Formula, Space group, System, Method, Remark, ω_max(Γ) [cm⁻¹]
rock-salt neptunium monosulfide, -, -, DFT-PBEsol, without LO-TO splitting, 312
krypton, "P6_3/mmc, No. 194", "uniaxially strained by +2% along [1-100], zero transverse strain", rVV10, without LO-TO splitting, 64
RuCoAg2Al6, P3m1, -, DFT-PBEsol, without LO-TO splitting, 383
In3GaAs2Sb2, Pmm2, -, DFT-r2SCAN, without LO-TO splitting, 227
Ti2TaNbCo12, "P4/mmm, No. 123", -, SevenNet-0 (machine-learned potential), without LO-TO splitting, 244
PdNi12Ag3, "P4/mmm, No. 123", -, PET-OMat-S (machine-learned potential), without LO-TO splitting, 260
MoAl4, "I4/m, No. 87", -, PET-MAD-S 1.6 (machine-learned potential), without LO-TO splitting, 388
In3N2As, I-4m2, -, MACE-MPA-0 (machine-learned potential), without LO-TO splitting, 445
NbAgSi2, "P4/nmm, No. 129", -, HSE03+SOC, without LO-TO splitting, 387
L12 TiPd3, -, "under biaxial strain of +2.4% in the (111) plane, other dimensions fixed", DFT (LDA), without LO-TO splitting, 209
Bi4SeSTe4, Pm, -, PET-OMAD-S+D3(BJ) (machine-learned potential), without LO-TO splitting, 213
EuNi2In2, "C2/m, No. 12", -, PET-OMat-S (machine-learned potential), without LO-TO splitting, 221